First-principles data

| compound | space group | system | theory | remark | result |
|---|---|---|---|---|---|
| diamond cubic Si | Fd-3m | N on Si's site next to interstitial Ni, net spin 1 μB at charge 0 and 0 μB at charge -1 | HSE06 | - | generalized coordinate change ΔQ, charge states 0/-1 1.65 amu^½ Å; largest atom displacement on changing charge state, 0/-1 0.11 angstrom |
| indium gallium zinc oxide | P2/m, No. 10 | W incorporated on the Ga sublattice (W_Ga), Ga and Zn ordered in rows, charge +2, spin 1/2, about Cs symmetry, nucleus: W with 5 O at 1.84 to 2.11 Å, part of the defect and with the most spin | DD-PBE0 on HSE06 geometries | transition-metal guests' couplings missed their lab check; sensitive to the k-mesh; the orbital term is left out, and may be large; the isotropic part lacks core polarization | dipolar hyperfine constant T(¹⁸³W) (A∥ = A_iso + 2T) -32.7 MHz |
| amorphous Ga-Zn mixed oxide with a molar Ga-to-Zn ratio of 1:5 | - | O atom (bonded to 4 Zn; 2.91 Å from the defect) at an O vacancy holding one H (charge -1; as H on metal; the missing O was bonded to 4 Zn; nearest metals Zn at 1.6 Å, Zn at 1.7 Å, Zn at 1.7 Å, Zn at 2.2 Å and Zn at 3.5 Å) | r²SCAN | such values missed their lab check; a learned potential made the glass; metals trap two of the electrons, and in HSE06 such forms are almost never as stable as charge +1 | oxygen-17 quadrupolar coupling C_Q -1.98 MHz; quadrupolar asymmetry 0.57 |
| 4H-carborundum | - | Ga–H complex (Ga_Si–H_i), 4H polytype, charge -1, spin 1/2, on the quasi-cubic site of Si, about Cs symmetry, nucleus: Si with 4 C at 1.89 to 1.91 Å and 1 H at 2.00 Å, 2.0 Å from the atom with the most spin | PBEsol on HSE06 geometries | this charge is never the stable one; the isotropic part lacks core polarization | Fermi-contact hyperfine coupling a for silicon-29 -43.7 MHz; ²⁹Si anisotropic hyperfine parameter b (with A∥ = a + 2b) 0.17 MHz |
| hydroxylated α-cristobalite SiO2(101) (single silanols, 4.9 OH/nm²) | - | band of the umbrella of CH3 bonded to Si (2 modes per cell) at the reacting site after the step O-H* + SiMe3(NEt2) → O-SiMe2(NEt2)* + CH4, 1.6 nm² per periodic cell | r2SCAN+rVV10 | not checked against measurements; the product may have lower forms | absolute IR intensity A per cell (E-field perpendicular to the surface) 16 km/mol |
| CH2CH2I* on Ir(111) bearing 2.5 pre-adsorbed N,N′-dimethylacetamidinate (Me-amd) ligands per nm² | - | 1.61 nm² cell, Me-amd: N,N'-dimethylacetamidinate | optB88-vdW//rev-vdW-DF2 | the same calculation in rev-vdW-DF2 missed its lab check on clean surfaces | formation energy relative to CH4(g), HI(g) and H2(g) 0.66 eV |
| the aqueous oxidation of the Si-Sb bond of SiH2(OH)-SbH2 (a cluster model of antimony-doped silicon) by H2O2 with HCl | - | 3 further explicit waters, etchant at 1 mol/L, its parts already together, multistep oxidation | ωB97M-V/SMD//B3LYP-D4 | this method missed its lab check | ΔE_elec of the reactant complex vs. separated reactants -35.5 kJ/mol; electronic energy of the first saddle point (Si–O bond making with H transfer) relative to the separated-reactant asymptote 25.2 kJ/mol; electronic energy ΔE of the addition intermediate referenced to the free reactants -5.2 kJ/mol; electronic energy of the exit-channel complex relative to the separated-reactant asymptote -498.3 kJ/mol |
| the reaction N2H4* → 2 NH2* on Ru(0001) precovered with 1.9 chd per nm² | - | 1.59 nm² cell, chd: 1,3-cyclohexadiene | rev-vdW-DF2 | this method missed its lab check on clean surfaces' barriers | ETS − EIS, with the adsorbed reactant as initial state 0.26 eV; reverse activation energy relative to the separately adsorbed products 2.18 eV |
| A-type lanthanum sesquioxide | - | Y–Y complex (Y_La–Y_La), charge +1, spin 1/2, about Cs symmetry, nucleus: La with 7 O at 2.31 to 3.07 Å, 3.07 Å from the atom with the most spin, mean of 2 alike | r2SCAN on HSE06 geometries | - | local spin population from Voronoi analysis 0.001 electrons |
| h-BN | P63/mmc | B on N's site next to interstitial H, at the measured lattice, charge 0, spin 1/2, about Cs symmetry, nucleus: B with 2 N at 1.43 to 1.44 Å and 1 B at 1.59 Å, 1.59 Å from the atom with the most spin, mean of 2 alike | r2SCAN on HSE06 geometries | - | ¹¹B quadrupolar coupling constant CQ 4.52 MHz; local spin population from Voronoi analysis 0.022 electrons |
| bare Ta(110) | - | N atom (in NH2; bonded to 2 H, and to 3 Ta of the surface) of the adsorbed product of the step NH3 → NH2* + H* (NH3 dissociates at a bond to H), coverage 0.81 per nm² | r2SCAN on r2SCAN+rVV10 geometries | the product may have lower forms | N Bader charge (ground state) -1.49 e; Bader charge of N with the core hole (hole charge included) -1.41 e; change in adsorbate Bader electron population from the ground state to the core-hole state (overestimates electron transfer) 0.54 |
| hydroxylated m-ZrO2(001) at a bridging OH coverage of 7.5 nm⁻² | - | Zr atom (in C9H17N2Zr; bonded to 2 N and 5 C, and to 3 O of the surface) of the adsorbed product of the step O-H* + ZrCp(NMe2)3 → O-Zr(C5H5)(NMe2)2* + HNMe2, surface coverage 0.93 nm⁻² | r2SCAN+rVV10 | the product may have lower forms | height above the topmost non-hydrogen atom of the adsorbate-free surface 1.3 angstrom |
| SH/H-terminated Ge(100)-(2×1) (one of each per dimer, all SH on the same side of the dimer row) | - | band of the Si-S stretch of S bonded to Ge and Si (one mode per cell) at the reacting site after the step S-H* + SiMe3(NMe2) → S-SiMe3* + HNMe2, 1.3 nm² per periodic cell | rev-vdW-DF2 | the product may have lower forms | vibrational frequency in the harmonic approximation 433 1/cm |
| bixbyite diindium trioxide | Ia-3, No. 206 | N–Zn complex (N_O–Zn_In), defect charge +1, S = 1/2, In position (6 × O, d_avg = 2.19 Å), ~C1 point symmetry | PBEsol on HSE06 geometries | - | summed spin population Σρ(In) 0.01 electrons; summed spin population Σρ(N) 0.60 electrons; summed spin population Σρ(O) 0.36 electrons; summed spin population Σρ(Zn) 0.03 electrons |
| Ni at the Σ5 (001) twist boundary in body-centred cubic Mo | - | solute coverage of one atom per 0.99 nm² | RPBE | only its sign in r2SCAN was checked against measurements | Rice-Wang ΔW_sep per solute, no solute migration to a better surface site after cleavage (< 0 embrittling) -0.11 eV |
| amorphous mixed oxide of indium, gallium and zinc in the atomic proportions 1:2:1 | - | O atom (bonded to 1 In, 1 Ga and 1 Zn; 3.37 Å from the defect) at an O vacancy holding one H (charge -1; as H on metal; the missing O was bonded to 1 In and 2 Zn; nearest metals Zn at 1.7 Å, Zn at 1.9 Å, In at 2.3 Å, Ga at 3.3 Å and Ga at 3.7 Å) | LAK on r2SCAN geometries | such values missed their lab check; a learned potential made the glass; metals trap two of the electrons, and in HSE06 such forms are almost never as stable as charge +1 | oxygen-17 quadrupolar coupling C_Q 4.14 MHz |
| gaseous TiCl2(OMe)2 | - | name: dichlorodimethoxotitanium | CCSD(T)//ωB97X-D3(BJ) | not checked against measurements; a large triples correction | first VDE of the corresponding monoanion 2.14 eV |
| hafnium zirconate | Pc, No. 7 | Ga–Ta complex (Ga_Hf–Ta_Hf), polar orthorhombic phase, Hf and Zr in alternate (001) planes, charge -1, spin 1/2, about C1 symmetry, nucleus: Zr with 7 O at 2.08 to 2.29 Å, 3.39 Å from the atom with the most spin | DD-PBE0 on HSE06 geometries | not checked against measurements | ⁹¹Zr quadrupole coupling constant CQ 28.2 MHz |
| α-Al2O3 | R-3c | C on O's site next to Zn on Al's site, charge -1, spin 1, about C1 symmetry, nucleus: C with 3 Al at 1.91 to 2.07 Å and 1 Zn at 2.14 Å, part of the defect and with the most spin | DD-PBE0 on HSE06 geometries | - | isotropic ¹³C hyperfine coupling constant 23.3 MHz; dipolar part of the ¹³C hyperfine interaction, (A∥ − A_iso)/2 -34.5 MHz; local spin population from Voronoi analysis 1.433 electrons |
| wurtzite gallium mononitride | - | F–H complex (F_i–H_i), net spin moment: 1 μB for charge +1, 0 μB for charge 0, metastable defect configuration for charge 0 | HSE06 | the same atoms are lower as another defect; such energies were too low in their lab check | vertical optical emission energy, conduction band to defect, charge +1 before capture 0.77 eV; vertical photoionization energy for hole emission from charge state +1 2.45 eV |
| rupture of the Ti–N bond of Ti(OH)3-NHTi(OH)3 (a molecular model of the oxidised surface of titanium nitride) by the HF2⁻ anion in water | - | 3 extra explicit H2O, [etchant] = 1 M, incoming ligand coordinates to the metal first | ωB97M-V/SMD//B3LYP-D4 | this method missed its lab check; the metal has fewer neighbors than in many solids, so may react far more easily than its film; the metal may hold too few waters; ωB97M-V's barriers on metals are below measured ones; forms with a further bridge, which can be much lower, were left out | effective activation Gibbs energy at 25 °C (maximum rise above the lowest preceding minimum, reactants included) 17.3 kJ/mol; common logarithm of the transition-state theory (TST) rate per bond per second in 1 molar etchant at 25 °C 9.8 |
| the aqueous oxidation of the Si-Si bond of SiH2(SiH3)-SiH3 (a cluster model of silicon) by H2O2 | - | 2 further explicit waters, etchant at 1 mol/L, multistep oxidation | ωB97M-V/C-PCM//B3LYP-D4 | this method missed its lab check | effective activation Gibbs energy at 25 °C (maximum rise above the lowest preceding minimum, reactants included) 128.2 kJ/mol; common logarithm of the transition-state theory (TST) rate per bond per second in 1 molar etchant at 25 °C -9.7 |
| monoclinic hafnium(IV) oxide | - | La–Cu complex (La_Hf–Cu_i), lowest-energy structure taken separately for each charge | r²SCAN | not checked against measurements | transition level ε(+/0) measured from the VBM 1.90 eV; pressure coefficient of the energy separation from the VBM up to the (+1/0) level -23 meV/GPa; shift per unit pressure of the (+1/0) trap depth measured from the conduction band edge, EC − ET 28 meV/GPa |
| aqueous reaction of H3PO4 plus H3O⁺ with BF2-OSi(OH)3 (a cluster representing borosilicate glass) that breaks the B-O bond | - | 3 additional explicit water molecules, 1 M preassociated etchant, associative pathway | B3LYP-D4/C-PCM | this method missed its lab check | ΔG at 25 °C from the lower to the upper of the two points defining the ωB97M-V barrier 59.7 kJ/mol |